Computed values

BH2 on (CH3)3CN/Mo(110) at a precoverage of 2.9 (CH3)3CN/nm² (slab cell with a surface area of 1.75 nm²) was studied in RPBE//rev-vdW-DF2 (remark: the same calculation in rev-vdW-DF2 missed its lab check on clean surfaces), where its formation energy w.r.t. BH3(g) + H2(g) equals -1.73 eV.
Within r2SCAN, N on O's site in amorphous In-Ga-Zn oxide (In:Ga:Zn = 2:2:1) (at an O site originally bonded to In at 2.10 Å, In at 2.11 Å, In at 2.16 Å, In at 2.65 Å, Fermi level at the conduction band minimum, against ½N2 and ½O2) (remark: a learned potential made the glass; not checked against measurements, and a related check on crystals missed; one site in one model) is found to have an energy required to form the defect in charge state +1 of 5.49 eV and an energy required to form the defect in charge state -1 of 3.68 eV.
Within HSE06, interstitial F in amorphous Ga-Zn oxide (Ga:Zn = 1:5) (at a site where it rests at charge -1 as a fluoride ion, with F bonded to Zn at 2.09 Å, Zn at 2.20 Å, Zn at 2.31 Å, Zn at 2.42 Å, Fermi level at the conduction band minimum, against ½F2) (remark: a learned potential made the glass; not checked against measurements; one site in one model) is found to have an energy required to form the defect in charge state -1 of -3.63 eV.
Within HSE06, nitrogen vacancy near the Si4O5N2/Si(001) interface (3.0 Å from interface 2 on the amorphous Si4O5N2 side, bonded to 3 Si atoms, EF at the valence-band top of Si, relative to molecular N2) (remark: one site in one model; the defect moves or rebonds away from this site; not checked against measurements) is found to have a formation energy of the +1 charge state of 2.79 eV and a formation energy of the -1 charge state of 3.96 eV.